Calculations on Zr at the bcc Mo Σ11 (113)[1-10] symmetric tilt boundary (solute concentration at the boundary of 1 atom/0.99 nm²) with PBEsol (remark: only its sign in r2SCAN was checked against measurements) yield a ΔW<sub>sep</sub> per solute atom (Rice-Wang), solute at the most stable site of either fracture surface, negative for embrittlement of 0.46 eV. With r²SCAN molecular dynamics, we obtain for a recoiling O atom in InGaZnO4 (layered, Ga/Zn-ordered structure, axes b < a < c, bonded to 3 In and 1 Zn, 182-atom cell at 0 K, kicked about 3° off [100], 60° from pointing at a bonded neighbour, on a line that passes 0.9 Å from the In atom 3.9 Å ahead, one trajectory after a recoil of 14.3 eV) (remark: may depend on the k-points and the cell's size) a potential energy relative to the perfect crystal at 28.7 fs of 9.87 eV, a potential energy relative to the perfect crystal at 42.06 fs of 10.11 eV, a potential energy relative to the perfect crystal at 61.83 fs of 10.20 eV, a potential energy relative to the perfect crystal at 95.12 fs of 10.48 eV, a potential energy relative to the perfect crystal at 140.12 fs of 10.00 eV and a potential energy relative to the perfect crystal at 207.62 fs of 9.85 eV. With B2GP-PLYP-D3(BJ)//ωB97X-D3(BJ), we obtain for the gas-phase dissociative electron attachment e⁻ + PtF(acac) → PtF⁻ + acac (acac: acetylacetonato) (remark: not checked against measurements) a minimum energy thermochemically required for the reaction at 0 K of 1.56 eV. Calculations on the reaction Hf(NH2)Br3* → HfBr3* + NH2* on Hf/N-terminated HfN(100) with rev-vdW-DF2 (remark: this method puts whole depositions too far uphill) yield a reaction energy with each species adsorbed separately of 1.39 eV. Calculations on the reaction Al(CH<sub>3</sub>)<sub>2</sub>Cl* → Al(CH<sub>3</sub>)Cl* + CH<sub>3</sub>* on Al/Ni-terminated NiAl(110) precovered with 1.2 iPr-dad per nm² (1.64 nm² cell, iPr-dad: 1,4-diisopropyl-1,4-diazabutadiene) with harmonic transition-state theory on RPBE//rev-vdW-DF2 (remark: may be too fast, as any rise to the separated fragments isn't counted; the reactant is unbound in this method, so this means little) yield a log10(k<sub>f</sub>/s⁻¹) at 200 °C of 7.7, a log10(k<sub>f</sub>/s⁻¹) at 300 °C of 8.5 and a log10(k<sub>f</sub>/s⁻¹) at 400 °C of 9.1. With ωB97X-D3(BJ), we obtain for an intermediate in the gas-phase ligand-exchange reaction NbF<sub>5</sub> + Ga(CH<sub>3</sub>)<sub>3</sub> → Nb(CH<sub>3</sub>)F<sub>4</sub> + Ga(CH<sub>3</sub>)<sub>2</sub>F (total spin 0, having both the existing and the new bonds) an entropy change from the isolated reactants at 298 K and 1 bar of -172.8 J/(mol K) and a Hirshfeld group charge Q of the atoms originating from the first reactant of -0.11 e. Calculations on La-doped ferroelectric HfO<sub>2</sub> (Pca21, 12.5% cation substitution, 3.12% of O sites vacant for charge compensation) with dopants filling adjacent (001) cation planes one after another (σ = 0, Hf<sub>28</sub>La<sub>4</sub>O<sub>62</sub> supercell) with HSE06 (remark: not checked against measurements; the polar phase is strongly distorted) yield a bulk modulus (Voigt–Reuss–Hill average) of 205 GPa and a VRH shear modulus of 91 GPa. Calculations on a single Pd adatom on bare GaAs(110) with PBEsol (remark: the same calculation in r2SCAN+rVV10 missed its lab check on barriers; it lies within the top layers, so is no ordinary adatom) yield a lowest hopping diffusion barrier of 0.535 eV. With r²SCAN+rVV10, we obtain for the reaction Si-H* + VO(OiPr)3 → Si-VO(OiPr)2* + iPrOH (ligand exchange on a hydrogen-ended surface) on silicon (100)-(2×1) surface, dimer dangling bonds each saturated by one H (cell cross-section 1.18 nm² parallel to the surface) (remark: crowded by its periodic images) a zero-point correction to E<sub>a</sub> from the adsorbed state of -0.03 eV and a ΔZPE of the transition state relative to the separated reactants of -0.03 eV. With HSE06, we obtain for a substitutional W impurity at the Hf site next to a substitutional Y impurity at the Hf site (W<sub>Hf</sub>–Y<sub>Hf</sub>) in ordered Hf<sub>0.5</sub>Zr<sub>0.5</sub>O<sub>2</sub> (Pc) (polar orthorhombic phase, Hf and Zr in alternate (001) planes, charge -1, spin 1, about C1 symmetry, nucleus: Y with 7 O at 2.16 to 2.35 Å, part of the defect, 3.51 Å from the atom with the most spin) a net spin within the atom's Voronoi cell of 0.002 electrons, a l = 0 projected spin population in the atom's PAW sphere of 0.001 electrons, a p-orbital spin population in the atom's PAW sphere of 0.001 electrons and a d-projected spin magnetization within the atom's PAW sphere of 0.001 electrons. With r²SCAN ΔSCF on r²SCAN+rVV10 geometries, we obtain for a Hf atom (in C12H28HfO4; bonded to 4 O, and to O of the surface) of reacted Hf(OiPr)4 (split into C9H21HfO3 (on O) and C3H7O (on Si)) on a-SiO<sub>2</sub> (4.1 OH/nm²) (adsorption density 0.34 nm⁻²) (remark: not checked against measurements; one small patch, and a learned potential made the glass; the surface is metastable, as it has a lower form; other products may be lower; less sure for a transition metal in a compound) a core-level Hf 4f7/2 binding-energy shift (relative to Hf bonded to 4 O in gaseous Hf(OiPr)4) of 0.08 eV, an initial-state part of the Hf 4f7/2 shift (relative to Hf bonded to 4 O in gaseous Hf(OiPr)4) of 0.61 eV and a final-state (screening) part of the Hf 4f7/2 shift (relative to Hf bonded to 4 O in gaseous Hf(OiPr)4) of -0.53 eV. With r²SCAN ΔSCF, we obtain for an O atom (neighbours Ga at 1.84 Å (which has 4 O), Ga at 1.86 Å (4 O), Ga at 1.99 Å (4 O); H at 2.28 Å; 2.28 Å from the defect) at an O vacancy holding one H (charge +1; as H on metal; the missing O was bonded to 3 Ga; nearest metals Ga at 1.7 Å, Ga at 1.9 Å, Ga at 2.2 Å, In at 3.2 Å and Ga at 3.7 Å) in amorphous In-Ga oxide (In:Ga = 1:2) (remark: not checked against measurements; a learned potential made the glass; includes a lasting rearrangement of the glass; without the cell's charged background, about 0.2 eV higher per unit of positive charge) a ΔBE(O 1s) relative to the O mean in the defect-free film of 0.56 eV.